DFT results

Q: What does scalar-relativistic ωB97M-V give for the isolated neutral Cr–Fe diatomic system (lowest state found, referenced to the free atoms) (remark: not checked against measurements)?
A: The interatomic potential at 0.5 Å is 1074.5 eV, the interatomic potential at 0.6 Å is 537.2 eV, the interatomic potential at 0.7 Å is 285.8 eV, the interatomic potential at 0.8 Å is 161.1 eV, the interatomic potential at 0.9 Å is 93.00 eV and the interatomic potential at 1 Å is 53.49 eV.

Q: What does scalar-relativistic MP2 give for an isolated pair of neutral Y and Lu atoms (lowest electronic state found, relative to the separate atoms) (remark: not checked against measurements)?
A: The interatomic potential at 1 Å is 214.3 eV, the interatomic potential at 1.1 Å is 135.2 eV, the interatomic potential at 1.2 Å is 87.30 eV, the interatomic potential at 1.3 Å is 56.68 eV, the interatomic potential at 1.4 Å is 36.95 eV and the interatomic potential at 1.5 Å is 24.17 eV.

Q: What does scalar-relativistic PBE0 give for the isolated neutral Rh–La diatomic system (lowest state found, referenced to the free atoms) (remark: not checked against measurements)?
A: The interatomic potential at 1.4 Å is 30.13 eV, the interatomic potential at 1.5 Å is 15.51 eV, the interatomic potential at 1.6 Å is 6.396 eV, the interatomic potential at 1.8 Å is -2.505 eV and the interatomic potential at 2 Å is -5.237 eV.

Task: estimate the scalar-relativistic ωB97M-V result for the isolated neutral Mg–Te diatomic system (lowest state found, referenced to the free atoms) (remark: not checked against measurements).
Answer: interatomic potential at 1.2 Å 46.93 eV, interatomic potential at 1.3 Å 32.19 eV, interatomic potential at 1.4 Å 22.24 eV, interatomic potential at 1.5 Å 15.24 eV, interatomic potential at 1.6 Å 10.17 eV and interatomic potential at 1.8 Å 3.795 eV

Task: estimate the scalar-relativistic r²SCAN result for the isolated neutral O–Os diatomic system (lowest state found, referenced to the free atoms) (remark: not checked against measurements).
Answer: interatomic potential at 0.5 Å 896.0 eV, interatomic potential at 0.6 Å 485.1 eV and interatomic potential at 0.7 Å 264.8 eV

Task: estimate the scalar-relativistic LDA result for the isolated neutral Ca–Se diatomic system (lowest state found, referenced to the free atoms) (remark: not checked against measurements).
Answer: interatomic potential at 1.2 Å 49.28 eV, interatomic potential at 1.3 Å 32.32 eV, interatomic potential at 1.4 Å 21.44 eV, interatomic potential at 1.5 Å 13.82 eV, interatomic potential at 1.6 Å 8.078 eV and interatomic potential at 1.8 Å 0.935 eV

Task: estimate the scalar-relativistic MP2 result for the isolated neutral Kr–Te diatomic system (lowest state found, referenced to the free atoms) (remark: not checked against measurements).
Answer: interatomic potential at 0.9 Å 362.5 eV, interatomic potential at 1 Å 236.0 eV, interatomic potential at 1.1 Å 158.9 eV, interatomic potential at 1.2 Å 109.1 eV, interatomic potential at 1.3 Å 75.44 eV and interatomic potential at 1.4 Å 52.11 eV

Task: estimate the scalar-relativistic CCSD(T) result for the isolated neutral Ne–Ba diatomic system (lowest state found, referenced to the free atoms) (remark: not checked against measurements; the basis may hold a barely bound electron too tightly).
Answer: interatomic potential at 0.35 Å 2800.8 eV

Q: What does scalar-relativistic MP2 give for the isolated neutral Ar–Ga diatomic system (lowest state found, referenced to the free atoms) (remark: not checked against measurements)?
A: The interatomic potential at 0.2 Å is 10451.4 eV, the interatomic potential at 0.4 Å is 1992.8 eV, the interatomic potential at 0.45 Å is 1466.8 eV, the interatomic potential at 0.5 Å is 1088.6 eV, the interatomic potential at 0.6 Å is 586.3 eV and the interatomic potential at 0.7 Å is 335.8 eV.

Q: What does scalar-relativistic LDA give for the isolated neutral Cl–Ar diatomic system (lowest state found, referenced to the free atoms) (remark: not checked against measurements)?
A: The interatomic potential at 0.15 Å is 10745.7 eV, the interatomic potential at 0.2 Å is 6167.8 eV, the interatomic potential at 0.25 Å is 3915.7 eV, the interatomic potential at 0.3 Å is 2708.9 eV, the interatomic potential at 0.35 Å is 1884.8 eV and the interatomic potential at 0.4 Å is 1336.2 eV.

Task: estimate the scalar-relativistic ωB97M-V result for an isolated pair of neutral Nb and Ag atoms (lowest electronic state found, relative to the separate atoms) (remark: not checked against measurements).
Answer: interatomic potential at 2.2 Å -0.150 eV and interatomic potential at 2.4 Å -1.106 eV

Q: What does scalar-relativistic MP2 give for the isolated neutral Tc–Sn diatomic system (lowest state found, referenced to the free atoms) (remark: not checked against measurements; less sure, as one determinant describes the pair poorly)?
A: The interatomic potential at 1.4 Å is 44.64 eV and the interatomic potential at 2 Å is 0.999 eV.

Q: What does scalar-relativistic CCSD(T) give for the isolated neutral Be–Rh diatomic system (lowest state found, referenced to the free atoms) (remark: not checked against measurements)?
A: The interatomic potential at 1.5 Å is -0.237 eV and the interatomic potential at 1.6 Å is -1.344 eV.

Q: What does scalar-relativistic CCSD(T) give for the isolated neutral V–Os diatomic system (lowest state found, referenced to the free atoms) (remark: not checked against measurements)?
A: The interatomic potential at 0.9 Å is 216.6 eV.

Q: What does scalar-relativistic MP2 give for the isolated neutral Al–Zr diatomic system (lowest state found, referenced to the free atoms) (remark: not checked against measurements)?
A: The interatomic potential at 0.25 Å is 5998.1 eV, the interatomic potential at 0.3 Å is 3905.5 eV, the interatomic potential at 0.35 Å is 2680.9 eV, the interatomic potential at 0.4 Å is 1926.0 eV, the interatomic potential at 0.45 Å is 1423.2 eV and the interatomic potential at 0.5 Å is 1052.5 eV.

Q: What does scalar-relativistic ωB97M-V give for the isolated neutral Mo–Cs diatomic system (lowest state found, referenced to the free atoms) (remark: not checked against measurements)?
A: The interatomic potential at 2.4 Å is 0.933 eV, the interatomic potential at 2.6 Å is 0.157 eV, the interatomic potential at 2.8 Å is -0.344 eV and the interatomic potential at 3 Å is -0.664 eV.